First-principles data

Q: What does DFT (r2SCAN) give for cubic MnPdCu₆ in Fm-3m, no. 225?
A: The bulk modulus is 154 GPa.